r²SCAN+rVV10 predicts that Al1 K1 Na2 P2 [Ibam] has a shortest Al–P bond length of 2.41 Å, a shortest Na–P bond length of 2.80 Å and a nearest-neighbour K–K distance of 3.09 Å.

r2SCAN meta-GGA predicts that La1 Sr7 [Fm3̄m] has a shortest Sr–La bond length of 4.26 Å and a nearest-neighbour Sr–Sr distance of 4.26 Å.

r²SCAN+U predicts that Mg2 Mn1 Nb1 O6 [P1] has a shortest Mn–O bond length of 1.90 Å, a shortest Nb–O bond length of 1.90 Å and a shortest Mg–O bond length of 2.00 Å.

r²SCAN+rVV10 predicts that Ba8ZnN2 [C2/m] has a shortest Ba–N bond length of 2.45 Å and a shortest Ba–Zn bond length of 3.34 Å.

r²SCAN+rVV10 predicts that C₉H₆Cd₂Cl₃N₇ [P2₁] has a shortest Cd–Cl bond length of 2.55 Å.

r2SCAN meta-GGA gives Na₂S₂O₆·2H₂O [Pnma] a shortest H–O bond length of 0.97 Å, a shortest S–O bond length of 1.46 Å and a shortest Na–O bond length of 2.33 Å.

r²SCAN+rVV10 predicts that C₁₆H₁₅BrN₂O₂ [Cc] has a shortest H–N bond length of 1.01 Å, a shortest C–H bond length of 1.08 Å, a shortest C–O bond length of 1.23 Å, a shortest C–N bond length of 1.34 Å, a nearest-neighbour C–C distance of 1.38 Å and a shortest C–Br bond length of 1.90 Å.

r2SCAN meta-GGA gives Ag2PoS3 [Cc] a shortest Ag–S bond length of 2.49 Å and a shortest Po–S bond length of 2.50 Å.

r²SCAN+rVV10 predicts that Ca1 Cl8 Hg3 [Cm] has a shortest Hg–Cl bond length of 2.40 Å and a shortest Ca–Cl bond length of 2.64 Å.

r2SCAN meta-GGA predicts that Cu1 Ti1 Zn6 [P4/mmm] has a shortest Cu–Zn bond length of 2.59 Å, a nearest-neighbour Zn–Zn distance of 2.59 Å and a shortest Ti–Zn bond length of 2.70 Å.

r²SCAN+rVV10 predicts that Rb2PbCl4 [Pbam] has a shortest Pb–Cl bond length of 2.84 Å and a shortest Rb–Cl bond length of 3.21 Å.

r2SCAN meta-GGA predicts that Ga2 Nb1 Pd9 [P4/mmm] has a shortest Pd–Ga bond length of 2.69 Å, a shortest Nb–Pd bond length of 2.75 Å and a nearest-neighbour Pd–Pd distance of 2.75 Å.